DFT results

NbP (P-6m2, #187) by PW91 (remark: doubtful: it includes the strain energy of another functional's geometry) -> total-energy difference E − E_I41md 6.23 meV/atom